CsZnAs (No. 187), (11-20) slab, 10.6 Å film by HSE06 → conduction band minimum below the vacuum level 2.0 eV
CdSbO2F (No. 11), freestanding sheet, 2 layers by TASK → conduction band minimum below the vacuum level 2.8 eV
CdGePAs (No. 9), (010) slab, 16.5 Å film by N12 → conduction band minimum below the vacuum level 4.1 eV
Al3PAs2 (No. 186), (10-10) slab, 10.3 Å film by r2SCAN+D3(BJ) → conduction band minimum below the vacuum level 3.8 eV
ordered Sc0.5Al0.5N, (001) thin film, about 8 Å thick ({100} on the underlying cubic axes), with Ga for the outermost Sc by HSE06 → conduction band minimum below the vacuum level 3.6 eV
Bi2Sb4SeTe8 (C2/m), sheet, 1 layer by SG4 → conduction band minimum below the vacuum level 4.3 eV
NaAuC2 (No. 123), (110) slab, 10.5 Å film by LDA → conduction band minimum below the vacuum level 4.5 eV
CaBiO2Cl (No. 11), (010) slab, 4.1 Å film by HSE06 → conduction band minimum below the vacuum level 2.6 eV
Ba4PoI4 (C2/m), (110) surface, 9.2 Å film by HSE06 → conduction band minimum below the vacuum level 2.4 eV
AgSbS2 (silver antimony sulfide) (No. 62), (100) slab, 9.3 Å film by HISS → conduction band minimum below the vacuum level 4.5 eV
ScInZnSe3 (No. 11), (010) slab, 7.7 Å film by r2SCAN → conduction band minimum below the vacuum level 3.5 eV
BeCN2 (No. 122), (110) slab, 10.9 Å film by PBEsol → conduction band minimum below the vacuum level 2.4 eV
ordered In0.8Al0.2Sb (No. 119), (100) slab, 9.1 Å film by HSE06 → conduction band minimum below the vacuum level 3.7 eV
Ga3Al2P4Sb (R3m), (11-20) surface, 7.9 Å film by r2SCAN → conduction band minimum below the vacuum level 4.1 eV
AcTlI, neutral Tl-on-I antisite in a sheet, 24-atom cell by r2SCAN → conduction band minimum below the vacuum level 3.6 eV
SrGaSb (No. 62), (010) slab, 9.7 Å film by PBEsol → conduction band minimum below the vacuum level 3.6 eV
ordered CdSe0.5Te0.5 (No. 129), (100) slab, 4.2 Å film by r2SCAN → conduction band minimum below the vacuum level 4.0 eV
famatinite-type In0.25Ga0.75N, (100) slab, 9.3 Å film by HSE06 → conduction band minimum below the vacuum level 3.2 eV
K2NiF4-type dicalcium silicate (No. 139), (100) slab, 8.9 Å film by PBEsol → conduction band minimum below the vacuum level 1.5 eV
RbNiBr3 (rubidium nickel tribromide) (No. 194), (10-10) slab, 6.3 Å film by r2SCAN+rVV10 (remark: not the ground state) → conduction band minimum below the vacuum level 3.6 eV
ordered In0.25Ga0.75Se (No. 10), freestanding sheet, 2 layers by LDA → conduction band minimum below the vacuum level 4.5 eV
alpha-lithium oxide, (311) slab, 5.5 Å film by PBEsol → conduction band minimum below the vacuum level 1.4 eV
ordered Ge0.5Si2.5C (No. 156), (11-20) slab, 8.4 Å film by mBEEF → conduction band minimum below the vacuum level 4.8 eV
CaAs2 (No. 62), (010) slab, 7.6 Å film by HSE06 → conduction band minimum below the vacuum level 2.8 eV
MgZrN2, (001) thin film, about 11 Å thick ({11-20} on the underlying hexagonal axes) by SCAN+rVV10 → conduction band minimum below the vacuum level 1.9 eV
ordered InGaS1.5Se1.5 (No. 5), (100) slab, 19.0 Å film by r2SCAN → conduction band minimum below the vacuum level 5.3 eV
SrBeAsH (P3m1), (11-20) surface, 9.9 Å film by LDA → conduction band minimum below the vacuum level 3.2 eV
Hg2ZnS3 (No. 36), (100) slab, 12.1 Å film by PBEsol → conduction band minimum below the vacuum level 4.7 eV
CdSnO2 (P21/m), (001) surface, 15.3 Å film by r2SCAN+D3(BJ)-ATM → conduction band minimum below the vacuum level 4.0 eV
Mg3N2 (magnesium nitride) (No. 194), (10-10) slab, 6.0 Å film by TASK → conduction band minimum below the vacuum level 1.3 eV
Pb2SnS2Te (No. 164), (10-10) slab, 14.8 Å film by PBEsol → conduction band minimum below the vacuum level 4.1 eV
Ge2O3, freestanding sheet by PBEsol → conduction band minimum below the vacuum level 2.3 eV